Calculated properties

| crystal | space group | system | functional | remark | result | expt. |
|---|---|---|---|---|---|---|
| NaRbTa$_{2}$S$_{4}$ | P$\bar{3}$m1 | - | HSE06 | doubtful: it includes the strain energy of another functional's geometry | E$_{form}$ -1.25 eV atom⁻¹ | - |
| Ni$_{4}$AuAl$_{3}$ | P4/mmm | - | PET-OMat-S (machine-learned potential) | - | G$_{VRH}$ 50.83 GPa; Young's modulus E in the Hill approximation 137.7 GPa; elastic stiffness constant C$_{11}$ 181.0 GPa; elastic stiffness constant C$_{12}$ 143.4 GPa; elastic stiffness constant C$_{13}$ 149.4 GPa; elastic stiffness constant C$_{33}$ 179.5 GPa | - |
| Bf-titanium monoboride | - | - | MS-B86bl | - | D(E) averaged from about 0.2 eV below to about 0.2 eV above E$_{F}$ 0.487 states/eV per atom; average Fermi velocity 4.065 10⁵ m/s | - |
| BeLi2SnS4 | I-4 | - | B1WC | - | calculated energy band gap 3.61 eV | - |
| In$_{4}$GeSb$_{2}$Se | I$\bar{4}$2m | - | r2SCAN | - | V/N 32.5 Å³ per atom | - |
| Cr$_{2}$S$_{3}$Se | P3m1 | - | rVV10 | without LO-TO splitting | top zone-centre optical mode 476 1/cm | - |
| HfGe2 | Cmcm | -0.75% biaxial strain in the (001) plane | PET-MAD-S 1.6 (machine-learned potential) | - | energy relative to the unstrained structure 1.162 meV/atom; half-trace of the in-plane stress tensor (compression negative) -1.383 GPa | - |
| MgZnO$_{2}$ | I4$_{1}$/amd | -0.75% (001) biaxial strain | GW (G₀W₀@r²SCAN) | - | calculated energy band gap 4.15 eV | Mg0.5Zn0.5O (alloy): band gap 4.5 eV (film) |